First-principles data

[LAK on r²SCAN geometries] amorphous In-Ga mixed oxide with a molar In-to-Ga ratio of 1:5, Ga atom (bonded to 4 O at 1.81 to 1.86 Å) (the higher in coupling of 2 such), quenched sample no. 3, free of defects (remark: such values missed their lab check; a learned potential made the glass): NQCC C_Q for Ga-71 = 16.4 MHz
[LAK on r²SCAN geometries] amorphous Ga₂O₃, Ga atom (bonded to 5 O at 1.87 to 2.03 Å) (the higher in coupling of 2 such), quenched sample no. 7, free of defects (remark: such values missed their lab check; a learned potential made the glass): NQCC C_Q for Ga-71 = 19.8 MHz
[DFT-r2SCAN] amorphous Ga-Zn mixed oxide with a molar Ga-to-Zn ratio of 1:1, Ga atom (bonded to 4 O; 3.38 Å from the defect) at interstitial H (charge -1; as H on metal; nearest metals Zn at 1.7 Å, Zn at 1.7 Å, Ga at 3.1 Å, Ga at 3.2 Å and Ga at 3.4 Å) (remark: such values missed their lab check; a learned potential made the glass; usually not the lowest form at this charge): NQCC C_Q for Ga-71 = 14.4 MHz, η (EFG) = 0.24
[HSE06 on r²SCAN geometries] amorphous In-Ga-Zn-O (In:Ga:Zn = 1:4:1), Ga atom (bonded to 4 O; 2.15 Å from the defect) at an O vacancy (charge +2; the missing O was bonded to 1 Ga and 2 Zn; nearest metals Ga at 2.2 Å, Zn at 2.4 Å, Zn at 2.6 Å, Ga at 3.2 Å and Ga at 3.5 Å) (remark: such values missed their lab check; a learned potential made the glass; includes a lasting rearrangement of the glass): NQCC C_Q for Ga-71 = 43.7 MHz